- SrMoO$_4$ (101)/Ag$_2$BaS$_2$ (10-11) stack: r²SCAN+rVV10 work per unit area to separate the interface into two free surfaces 0.56 J m-2, minimum interfacial distance 2.54 Å, interface dipole barrier -0.86 eV
- AuGa contact on GaSb (100): r²SCAN specific interface energy γ$_i$ 0.69 J m-2
- In0.0625Ga0.9375As0.8125P0.1875/GaAs on GaAs(001): HSE06+SOC ΔE$_c$ (second layer relative to the first layer) -0.025 eV, ΔE$_v$ (first layer relative to the second layer) -0.064 eV, calculated band gap of the first layer 1.393 eV, calculated band gap of the second layer 1.304 eV
- LaScO$_3$/LaInO$_3$ heterojunction (substrate: LaScO$_3$(001)): a dielectric-dependent hybrid+SOC (remark: this method failed a lab check: barrier for electrons) ΔE$_c$ (second layer relative to the first layer) -1.093 eV
- P6/mmm NbB2(10-11) on Fm-3m RbH(100): r²SCAN+rVV10 (remark: this method failed a lab check: work of separation) work per unit area to separate the interface into two free surfaces 0.91 J m-2
- CaGe$_2$ contact on ZnO (0001): r²SCAN specific interface energy γ$_i$ -2.42 J m-2
- AuSn on AlGaN2(0001): r²SCAN specific interface energy γ$_i$ 1.17 J m-2
- Cmcm ScSi(010) on Pnnm InS(100): r²SCAN+rVV10 with HSE06 band edges (remark: this method failed a lab check: a barrier's change between two metals on one substrate) electron barrier height 0.64 eV, hole barrier height 1.25 eV